First-principles data

compound	case	method	remark	result
the reaction Rh(cod)(Cp)* → Rh(cyclo[CH2CH2CHCHCH2CHCHCH])(Cp)* + H* on Rh(211) precovered with 11.2 H per nm²	1.78 nm² cell, cod: 1,5-cyclooctadiene	rev-vdW-DF2	this method missed its lab check on clean surfaces' barriers; the barrier may be too high, as the path starts above the reactants' lowest state	energy of the transition state relative to the gas-phase reactant -1.74 eV; energy of the transition state less that on the clean surface, both relative to the gas 0.99 eV
the reaction Mo((CH3)3CN)2(N(CH3)2)2* → Mo((CH3)3CN)2(CH3NCH2)(N(CH3)2)* + H* on Mo(321) precovered with 7.8 O per nm²	1.67 nm² cell	optB88-vdW//rev-vdW-DF2	the same calculation in rev-vdW-DF2 missed its lab check on clean surfaces' barriers; the layer rearranges into a higher form than its reference, and a lower one may exist	energy of the transition state relative to the gas-phase reactant -2.01 eV